First-principles data

When LiCdP in R-3m is calculated with DFT (r2SCAN), the net magnetic moment is 0.00 μB/atom. We ran DFT-PBE on Y3InN in Pm-3m and found that its volume is 22.4 Å³/atom. When Hf3As2 in Pnma is calculated with DFT (r2SCAN), the net magnetic moment is 0.00 μB/atom. We ran DFT (r2SCAN) on CsPdF3 in P63/mmc and found that its volume is 19.5 Å³/atom. We ran DFT (r2SCAN) on V3GeN in Cmcm and found that its formation energy is -0.80 eV/atom. We ran PBE0 on witherite (BaCO3) and found that its calculated least direct gap is 7.07 eV, its density is 4.25 g/cm³ and its energy above competing phases is -400 meV/atom. Experiment gives it a density of 4.3 g/cm³ (witherite). We ran DFT-PBE on LiAlTe2 in I-42d and found that its calculated band gap is 2.45 eV. When YCo2Ge2 in I4/mmm is calculated with DFT (r2SCAN), the largest atomic moment is 0.92 μB, the magnetisation is 0.00 T, the size of the spin polarisation at Fermi level is 0.0 % and the lead of parallel spins over the best other order is -30 meV per magnetic atom. We ran hybrid DFT (HSE06) on MgZnO2 in I-42d and found that its formation energy is -2.11 eV/atom. When Na2FeO2(OH) in Cc is calculated with DFT (r2SCAN), the volume is 12.4 Å³/atom. When Ti6Sb2N in P-3m1 is calculated with DFT-PBEsol, the volume is 15.6 Å³/atom. We ran DFT (r2SCAN) on HfFeGe in P-62m and found that its largest atomic moment is 2.30 μB, its magnetisation is 0.00 T, its size of the spin polarisation at Fermi level is 0.0 % and its lead of parallel spins over the best other order is -85 meV per magnetic atom.